Relaxed structures from a DFT study of these cases:
- (1-ethyl-1,4-cyclohexadiene)(ethylbenzene)ruthenium adsorbed on Si(100)-(2×1), with one Cl on each dimer atom
- the reaction Ru(PhEt)(Et-chd) → Ru(PhEt)* + Et-chd (Ru(PhEt)(Et-chd) = (1-ethyl-1,4-cyclohexadiene)(ethylbenzene)ruthenium) on Si(100)-(2×1), with one Cl on each dimer atom

They can include metastable forms and reference structures, such as a clean host or a free molecule. Learned potentials proposed many of the starting structures, and made any amorphous part.

A slab (C8Cl8H26RuSi56, net moment 1 μB), relaxed in r2SCAN+rVV10 with the first 32 atoms held:
99
Lattice="10.8715 0 0 0 10.8715 0 0 0 32.5" pbc="T T F"
H 0.805 0.805 6.004
H 6.24 0.804 6
H 1.913 1.913 6.004
H 7.35 1.914 6
H 3.523 3.523 6.004
H 8.958 3.522 6
H 4.63 4.63 6.004
H 10.068 4.632 6
H 0.804 6.24 6
H 6.241 6.241 6.004
H 7.348 7.348 6.004
H 1.914 7.35 6
H 3.522 8.958 6
H 8.959 8.959 6.004
H 4.632 10.068 6
H 10.066 10.066 6.004
Si 0 0 6.927
Si 5.436 0 6.927
Si 2.718 2.718 6.927
Si 8.154 2.718 6.927
Si 0 5.436 6.927
Si 5.436 5.436 6.927
Si 2.718 8.154 6.927
Si 8.154 8.154 6.927
Si 4.077 1.359 8.286
Si 9.513 1.359 8.286
Si 1.359 4.077 8.286
Si 6.795 4.077 8.286
Si 4.077 6.795 8.286
Si 9.513 6.795 8.286
Si 1.359 9.513 8.286
Si 6.795 9.513 8.286
Si 8.136 0.018 9.642
Si 5.455 2.7 9.64
Si 10.853 2.737 9.639
Si 8.173 5.417 9.636
Si 2.7 5.455 9.642
Si 0.018 8.136 9.641
Si 5.416 8.173 9.638
Si 2.737 10.853 9.637
Si 1.369 1.367 10.922
Si 4.08 4.079 10.928
Si 6.787 6.785 10.92
Si 9.512 9.511 10.932
Si 6.795 1.36 11.066
Si 9.513 4.079 11.061
Si 1.359 6.796 11.067
Si 4.074 9.513 11.061
Si 0.008 0.004 12.22
Si 2.724 2.722 12.229
Si 5.436 5.434 12.235
Si 8.148 8.144 12.218
Si 5.423 0.006 12.447
Si 8.148 2.731 12.449
Si 0.005 5.429 12.451
Si 2.726 8.149 12.454
Si 9.598 1.327 13.68
Si 4.014 1.433 13.708
Si 1.436 4.016 13.703
Si 6.726 4.143 13.715
Si 4.142 6.723 13.71
Si 9.428 6.831 13.693
Si 6.824 9.426 13.679
Si 1.32 9.596 13.695
Si 8.671 10.353 14.739
Si 10.34 8.683 14.767
Si 2.216 0.522 14.892
Si 0.52 2.22 14.884
Si 4.928 3.227 14.899
Si 3.228 4.928 14.898
Si 7.636 5.94 14.904
Si 5.938 7.636 14.895
Cl 5.45 2.695 16.846
Cl 10.853 2.752 16.826
Cl 2.696 5.456 16.838
Cl 5.451 8.161 16.848
Cl 8.186 10.798 16.812
Cl 2.73 10.86 16.842
Cl 8.152 5.471 16.861
Cl 10.729 8.247 16.863
Ru 9.899 10.007 18.324
H 6.494 9.704 19.063
H 1.118 1.118 19.159
H 7.327 1.229 19.388
H 9.613 1.848 19.369
C 0.367 0.432 19.528
H 1.664 9.567 19.51
C 9.893 0.842 19.658
C 0.674 9.94 19.737
H 5.379 10.755 19.931
C 6.355 10.273 19.983
C 7.445 0.451 20.148
C 8.86 10.81 20.072
C 10.529 9.03 20.158
H 10.771 7.979 20.259
C 9.202 9.467 20.38
H 8.44 8.757 20.668
H 6.332 9.571 20.818
H 7.331 0.961 21.113
